Computed values

M-fergusonite LuNbO$_{4}$, temperature: 300; PET-OMat, anharmonic (SCPH), on a structure that the potential relaxed and DFT didn't; lowest static phonon frequency in the supercell at 300 K (SCPH, machine-learned potential) 54 1/cm; lowest cell-doubling ω$_{static}$ (SCPH, 300 K, MLIP) 54 1/cm; anharmonicity measure σ including zero-point motion at 300 K from SCPH with a machine-learned potential 0.22; vibrational contribution to the free energy at 300 K by SCPH with a machine-learned force field (MLFF) 34.6 meV/atom; lowest temperature of dynamical stability from SCPH with an MLIP 0.0 K; degree of anharmonicity σ at 300 K from SCPH with a machine-learning interatomic potential, neglecting zero-point vibrations 0.21
Ba3SrO4 in Pm-3m, temperature: 300; PET-MAD, anharmonic (SCPH), on a structure that the potential relaxed and DFT didn't; lowest static phonon frequency in the supercell at 300 K (SCPH, machine-learned potential) 40 1/cm; lowest cell-doubling ω$_{static}$ (SCPH, 300 K, MLIP) 60 1/cm; static frequency of the lowest Γ-point optical phonon, if polar, at 300 K from SCPH with a machine-learned potential 61 1/cm; anharmonicity measure σ including zero-point motion at 300 K from SCPH with a machine-learned potential 0.35; vibrational contribution to the free energy at 300 K by SCPH with a machine-learned force field (MLFF) -25.0 meV/atom; lowest temperature of dynamical stability from SCPH with an MLIP 0.0 K
Ba$_{2}$HfTiO$_{6}$ in Fm-3m, temperature: 300; PET-OMAD, anharmonic (SCPH), on a structure that the potential relaxed and DFT didn't; lowest static phonon frequency in the supercell at 300 K (SCPH, machine-learned potential) 63 1/cm; lowest cell-doubling ω$_{static}$ (SCPH, 300 K, MLIP) 86 1/cm; anharmonicity measure σ including zero-point motion at 300 K from SCPH with a machine-learned potential 0.23; vibrational contribution to the free energy at 300 K by SCPH with a machine-learned force field (MLFF) 18.7 meV/atom; lowest temperature of dynamical stability from SCPH with an MLIP 0.0 K; degree of anharmonicity σ at 300 K from SCPH with a machine-learning interatomic potential, neglecting zero-point vibrations 0.22